First-principles data

crystal & symmetry & system & theory & remark & result \\
\hline
Mn1 Pd14 Zn1 & Amm2 & - & r2SCAN + spin-orbit coupling & - & m_orb(Mn) for M ∥ b 0.018 Bohr magnetons; local orbital moment on Mn for spin quantisation along the c axis 0.016 Bohr magnetons \\
Ag2 Ge1 Hg1 S2 Se2 & Fmm2 & - & HSE06 + spin-orbit coupling & - & S (undoped, 600 K) -478 μV K⁻¹; S (undoped, 900 K) -316 μV K⁻¹ \\
Ag1 Sc1 Sr1 Te3 & P2₁/m & - & HSE06 + spin-orbit coupling & - & S (undoped, 600 K) -21 μV K⁻¹ \\
Ca3ZrSi2O9 & P21/c & Co on Zr's site, in the growth that favours it most & r2SCAN with HSE06 band edges & - & formation energy at the VBM for charge state +3 -0.21 eV; formation energy at the VBM for charge state +2 0.39 eV; formation energy at the VBM for charge state +1 0.49 eV \\
Eu1 O6 Sn1 Te1 & P312 & - & r²SCAN & - & rms vibrational amplitude of europium in the c direction at 298 K 0.074 Å; r.m.s. amplitude of thermal vibration of Eu transverse to the c-axis at T = 298 K 0.090 Å; rms vibrational amplitude of tin in the c direction at 298 K 0.084 Å; r.m.s. amplitude of thermal vibration of Sn transverse to the c-axis at T = 298 K 0.062 Å; rms vibrational amplitude of tellurium in the c direction at 298 K 0.075 Å; r.m.s. amplitude of thermal vibration of Te transverse to the c-axis at T = 298 K 0.059 Å \\
monoclinic ZrO₂ & - & germanium-silicon pair (Ge_Zr–Si_Zr) & HSE06 & some electrons of Ge_Zr–Si_Zr(-4) may be the host's own; a level of Ge_Zr–Si_Zr may be missing; shallow levels aren't counted & lower limit of the stable charge-state range -4 e \\
KNaIrBr6 & P312 & 193Ir Mössbauer spectrum & r2SCAN+rVV10 & - & quadrupole splitting ΔE_Q of Ir 2.70 mm/s; principal EFG component V_zz at the Ir site 17.5 ×10²¹ V/m²; electric field gradient asymmetry η at the iridium nucleus 0.00 \\
Cd1 Ga4 In5 & P4/mmm & - & r²SCAN & - & energy of the lowest plasmon mode 11.67 eV \\